Calculated properties

orthorhombic GeOSr3 (No. 62) by DFT-r2SCAN → K_0 49 GPa
orthorhombic AsHf2Si2Te (No. 53) by DFT-r2SCAN → K_0 106 GPa